{"compound": "MgHgTe2", "space_group": "Pmn21", "system": "-1.5% uniaxial strain along [010]", "method": "rSCAN", "electron effective mass m* [m_0]": 0.10}
{"compound": "ScInTeS5", "space_group": "P1", "method": "r2SCAN", "electron effective mass m* [m_0]": 1.06}
{"compound": "KZnCoH₆", "space_group": "P312, trigonal", "system": "P = 5 GPa", "method": "r2SCAN", "electron effective mass m* [m_0]": 1.24}
{"compound": "CaBi₂O₆", "space_group": "P-31m, trigonal", "system": "+1% equibiaxial strain in (10-10), other strain components zero", "method": "TM", "electron effective mass m* [m_0]": 0.34}
{"compound": "ScWN₃", "space_group": "Pmc2₁, orthorhombic", "method": "r2SCAN", "electron effective mass m* [m_0]": 0.59}
{"compound": "C₃H₆Cl₆Si₃", "space_group": "P-1, triclinic", "method": "HSE06+D3(BJ)", "remark": "doubtful", "electron effective mass m* [m_0]": 2.65}
{"compound": "C₁₈H₄F₄N₄S₄", "space_group": "P-1, triclinic", "method": "r2SCAN+D3(BJ)", "remark": "doubtful", "electron effective mass m* [m_0]": 2.33}
{"compound": "AlO", "space_group": "Imm2, orthorhombic", "system": "constrained to the GaO lattice", "method": "mBJ", "remark": "doubtful", "electron effective mass m* [m_0]": 0.91}
{"compound": "Fr2AsOF5", "space_group": "I4mm", "system": "-1.6% uniaxial strain along [110]", "method": "r2SCAN", "electron effective mass m* [m_0]": 0.66}
{"compound": "CBr₄", "space_group": "I-42m, tetragonal", "system": "P = 3 GPa", "method": "HISS+SOC", "electron effective mass m* [m_0]": 0.87}
{"compound": "In2Ga3P4Sb", "space_group": "Cm", "system": "+2.4% uniaxial strain along [010], other dimensions held", "method": "GAM", "electron effective mass m* [m_0]": 0.08}
{"compound": "Be₄CdTe₅", "space_group": "P3m1, trigonal", "method": "GLLB-SC", "electron effective mass m* [m_0]": 0.64}
{"compound": "HgZn₃Se₄", "space_group": "I-42m, tetragonal", "method": "HSE06", "electron effective mass m* [m_0]": 0.11}
{"compound": "AgCuAl2S4", "space_group": "I-42m", "method": "HSE06", "electron effective mass m* [m_0]": 0.25}
{"compound": "γ-TeO₂", "system": "sheared by +6.75% between the [010] and [100] axes", "method": "optB88-vdW", "electron effective mass m* [m_0]": 0.71}
{"compound": "C4H12Br4FeAs", "space_group": "F-43m", "method": "LDA", "remark": "doubtful", "electron effective mass m* [m_0]": 6.63}
{"compound": "Sr2BiSbO6", "space_group": "R-3", "system": "at 8 GPa", "method": "N12", "electron effective mass m* [m_0]": 0.50}
{"compound": "Tl₂AgRhCl₆", "space_group": "Fm-3m, cubic", "method": "HSE06", "electron effective mass m* [m_0]": 0.42}
{"compound": "CuHgScTe3", "space_group": "Cm", "method": "r2SCAN", "remark": "doubtful", "electron effective mass m* [m_0]": 0.84}
{"compound": "LuBiC₃N₆", "space_group": "R3, rhombohedral", "system": "+1% (0001) biaxial strain", "method": "r2SCAN", "electron effective mass m* [m_0]": 1.24}
{"compound": "MgZn₃S₃Te", "space_group": "P3m1, trigonal", "system": "sheared by +2.25% between the [0001] and [1-100] axes", "method": "r2SCAN", "electron effective mass m* [m_0]": 0.21}
{"compound": "Cu₂HgSiSeS₂Te", "space_group": "Cm, monoclinic", "system": "+3% axial strain in the [001] direction", "method": "HSE06", "electron effective mass m* [m_0]": 0.16}
{"compound": "Ge3Cl8", "space_group": "F-43c", "method": "HSE06+D3(BJ)", "electron effective mass m* [m_0]": 1.04}
{"compound": "YScGe₂O₇", "space_group": "C2, monoclinic", "method": "MS1", "electron effective mass m* [m_0]": 0.48}
{"compound": "AlAsSiS", "space_group": "P3m1", "system": "+1% biaxial strain in the (0001) plane", "method": "LAK", "electron effective mass m* [m_0]": 0.57}
{"compound": "MgB4", "space_group": "Pnma", "system": "+2.4% biaxial strain in the (100) plane, other dimensions held", "method": "HSE06", "electron effective mass m* [m_0]": 0.43}
{"compound": "Fr₂HfF₆", "space_group": "P-3m1, trigonal", "method": "PBEsol", "electron effective mass m* [m_0]": 0.41}
{"compound": "PbAg₂GeO₄", "space_group": "I222, orthorhombic", "system": "P = 12 GPa", "method": "mTASK", "electron effective mass m* [m_0]": 0.68}
{"compound": "SrMg₂P₂O₈", "space_group": "P-3, trigonal", "method": "HSE06", "electron effective mass m* [m_0]": 0.50}
{"compound": "Pb₅SnZnTe₇", "space_group": "R3m, rhombohedral", "method": "r2SCAN", "electron effective mass m* [m_0]": 0.19}
{"compound": "TiSiO₄", "space_group": "I4₁/a, tetragonal", "system": "+3% axial strain in the [110] direction", "method": "r2SCAN", "remark": "doubtful", "electron effective mass m* [m_0]": 3.81}
{"compound": "H₅NCl₂", "space_group": "Imm2, orthorhombic", "system": "sheared by +3.6% between the [010] and [001] axes", "method": "HLE17", "electron effective mass m* [m_0]": 0.55}